Compound, Symmetry, Case, Theory, Remark, Result
Dy3NSe3, "Pnma, #62", (001) surface plane, r²SCAN+D4, -, surface energy 0.56 J m-2
GdNi2Sn, "Pmma, #51", -, DFT (r2SCAN), -, elongation of the equilibrium crystal habit 1.16; equilibrium crystal shape (ECS) flatness 1.93; relative area of the most exposed facet family in the Wulff construction 46 %; average surface energy γ_avg of the Wulff particle 0.99 J m-2; energy of formation of a 5 nm nanocrystal -0.323 eV per atom; equilibrium morphology sphericity 0.85
Ag2Hg2Te3O12, P21/c, -, hybrid DFT (HSE06), -, calculated direct gap Eg^dir 1.85 eV; calculated energy gap including spin-orbit interaction 1.80 eV; volumetric mass density 7.32 g/cm^3; energy relative to competing phases -8 meV/atom
YAg2Al3, "P6/mmm, #191", "neutral Al vacancy (VAl), Al-rich conditions", DFT (r2SCAN), -, formation enthalpy 0.69 eV
Mg3MnTe4, "Pmn21, #31", -, r²SCAN+rVV10, -, bulk modulus B 40 GPa
Ti6Ni7Ga16, "Fm-3m, #225", N interstitial defect (N_i), BEEF-vdW, in a cell of 29 atoms, binding energy (BE) of one additional N atom 2.53 eV; change in cell volume induced by one extra nitrogen atom -4.3 Å^3
Cd7ZnTe8, "F-43m, #216", substitutional Sb on the Te site (SbTe), "r²SCAN+rVV10, against HSE06's band edges", -, distance of the deepest charge transition level from the closer band edge 0.26 eV; acceptor ionization energy 0.26 eV; classical barrier for nonradiative carrier capture 3.87 eV; acceptor PL peak energy 1.24 eV
Y2Ge, "Pnma, #62", -, DFT (r2SCAN), -, shear modulus 39 GPa; E-modulus 99 GPa